DFT results

When hexagonal perovskite Ru<sub>2</sub>MgBa<sub>3</sub>O<sub>9</sub> is calculated with r²SCAN, the nearest-neighbour bond length d(Ru–O) is 1.90 Å, the nearest-neighbour bond length d(Mg–O) is 2.08 Å and the nearest-neighbour bond length d(Ba–O) is 2.89 Å.
We ran r²SCAN+rVV10 on RbBrCl<sub>4</sub> (space group P-1) and found that its NN Cl–Cl separation is 2.11 Å, its nearest-neighbour bond length d(Br–Cl) is 2.39 Å and its nearest-neighbour bond length d(Rb–Cl) is 3.30 Å.
When V3MoCr4 (space group Pmmm) is calculated with r²SCAN, the nearest-neighbour bond length d(V–Cr) is 2.52 Å and the nearest-neighbour bond length d(Mo–Cr) is 2.57 Å.
When C<sub>16</sub>H<sub>10</sub>N<sub>4</sub>O<sub>2</sub> (space group P-1) is calculated with r²SCAN+rVV10, the nearest-neighbour bond length d(C–H) is 1.08 Å, the nearest-neighbour bond length d(C–O) is 1.21 Å, the nearest-neighbour bond length d(C–N) is 1.31 Å and the NN C–C separation is 1.38 Å.
When Ga<sub>8</sub>Pd<sub>3</sub>Ca<sub>3</sub> (space group C2/m) is calculated with r²SCAN, the nearest-neighbour bond length d(Pd–Ga) is 2.52 Å and the nearest-neighbour bond length d(Ca–Ga) is 2.96 Å.
We ran r²SCAN+U on MnV<sub>3</sub>Sb<sub>2</sub>P<sub>6</sub>O<sub>24</sub> (space group P1) and found that its nearest-neighbour bond length d(P–O) is 1.50 Å, its nearest-neighbour bond length d(V–O) is 1.79 Å, its nearest-neighbour bond length d(Mn–O) is 2.02 Å and its nearest-neighbour bond length d(Sb–O) is 2.05 Å.
When PdK<sub>2</sub>Te<sub>3</sub>O<sub>12</sub> (space group R-3m) is calculated with r²SCAN, the nearest-neighbour bond length d(Te–O) is 1.89 Å, the nearest-neighbour bond length d(Pd–O) is 1.98 Å and the nearest-neighbour bond length d(K–O) is 2.93 Å.
We ran r²SCAN+U on Zn<sub>4</sub>Cu<sub>5</sub>Te<sub>3</sub>O<sub>18</sub> (space group C2/c) and found that its nearest-neighbour bond length d(Cu–O) is 1.91 Å, its nearest-neighbour bond length d(Te–O) is 1.91 Å and its nearest-neighbour bond length d(Zn–O) is 1.91 Å.
We ran r²SCAN on SrSi<sub>6</sub> (space group Cmcm) and found that its NN Si–Si separation is 2.38 Å and its nearest-neighbour bond length d(Sr–Si) is 3.16 Å.
We ran r²SCAN on BaNpNbO6 (space group P-31c) and found that its nearest-neighbour bond length d(Nb–O) is 2.00 Å, its nearest-neighbour bond length d(Np–O) is 2.13 Å and its nearest-neighbour bond length d(Ba–O) is 2.73 Å.
When GaHgSeBr (space group P3m1) is calculated with r²SCAN+rVV10, the nearest-neighbour bond length d(Ga–Br) is 2.27 Å, the nearest-neighbour bond length d(Ga–Se) is 2.45 Å and the nearest-neighbour bond length d(Hg–Br) is 3.61 Å.
We ran r²SCAN+rVV10 on Ba<sub>2</sub>LiN (space group P4<sub>2</sub>/nmc) and found that its nearest-neighbour bond length d(Li–N) is 2.01 Å and its nearest-neighbour bond length d(Ba–N) is 2.70 Å.
When Al<sub>2</sub>Pt<sub>4</sub>ScY (space group P-6m2) is calculated with r²SCAN, the nearest-neighbour bond length d(Pt–Al) is 2.58 Å, the nearest-neighbour bond length d(Sc–Pt) is 2.84 Å and the nearest-neighbour bond length d(Y–Pt) is 2.93 Å.
When AuNi<sub>2</sub>Sc<sub>5</sub> (space group I4/mcm) is calculated with r²SCAN, the NN Ni–Ni separation is 2.60 Å, the nearest-neighbour bond length d(Sc–Ni) is 2.66 Å and the nearest-neighbour bond length d(Sc–Au) is 2.99 Å.
We ran r²SCAN on Pr<sub>6</sub>Si<sub>4</sub>S<sub>17</sub> (space group P-1) and found that its nearest-neighbour bond length d(Si–S) is 2.09 Å and its nearest-neighbour bond length d(Pr–S) is 2.79 Å.
When LiAlI<sub>4</sub>O<sub>12</sub> (space group P-1) is calculated with r²SCAN+rVV10, the nearest-neighbour bond length d(I–O) is 1.80 Å, the nearest-neighbour bond length d(Al–O) is 1.89 Å and the nearest-neighbour bond length d(Li–O) is 2.01 Å.
When Ni7CuZn4 (space group P-1) is calculated with r²SCAN, the NN Ni–Ni separation is 2.48 Å, the nearest-neighbour bond length d(Ni–Zn) is 2.48 Å and the nearest-neighbour bond length d(Cu–Zn) is 2.49 Å.
When FeRh2Ir9 (space group P4/mmm) is calculated with r²SCAN, the nearest-neighbour bond length d(Fe–Ir) is 2.69 Å, the NN Ir–Ir separation is 2.69 Å and the nearest-neighbour bond length d(Rh–Ir) is 2.70 Å.
We ran r²SCAN on FeCo2Ni3 (space group P21/m) and found that its NN Co–Co separation is 2.44 Å, its nearest-neighbour bond length d(Co–Ni) is 2.44 Å, its nearest-neighbour bond length d(Fe–Co) is 2.46 Å and its NN Ni–Ni separation is 2.46 Å.
When BiBa<sub>2</sub>SbS<sub>5</sub> (space group Cmc2<sub>1</sub>) is calculated with r²SCAN+rVV10, the nearest-neighbour bond length d(Sb–S) is 2.57 Å, the nearest-neighbour bond length d(Bi–S) is 2.68 Å and the nearest-neighbour bond length d(Ba–S) is 3.12 Å.
When Al<sub>4</sub>CuRh<sub>3</sub>La<sub>2</sub> (space group P-4m2) is calculated with r²SCAN, the nearest-neighbour bond length d(Cu–Al) is 2.47 Å, the nearest-neighbour bond length d(Rh–Al) is 2.47 Å and the nearest-neighbour bond length d(La–Rh) is 3.29 Å.
When Na<sub>2</sub>YWO<sub>8</sub>P (space group Ibca) is calculated with r²SCAN, the nearest-neighbour bond length d(P–O) is 1.54 Å, the nearest-neighbour bond length d(W–O) is 1.77 Å, the nearest-neighbour bond length d(Na–O) is 2.27 Å and the nearest-neighbour bond length d(Y–O) is 2.27 Å.
When Na2LiHoCl6 (space group R3) is calculated with r²SCAN+rVV10, the nearest-neighbour bond length d(Li–Cl) is 2.52 Å, the nearest-neighbour bond length d(Ho–Cl) is 2.60 Å and the nearest-neighbour bond length d(Na–Cl) is 2.72 Å.
We ran r²SCAN on Rh<sub>4</sub>MgCa<sub>2</sub>P<sub>3</sub> (space group P-4m2) and found that its nearest-neighbour bond length d(Rh–P) is 2.25 Å, its nearest-neighbour bond length d(Mg–Rh) is 2.52 Å and its nearest-neighbour bond length d(Ca–Rh) is 3.02 Å.